Calculated properties

[hybrid DFT (HSE06)] GaAlNP (110) (Pmc21, #26), 12.1 Å film: conduction band minimum below the vacuum level = 3.7 eV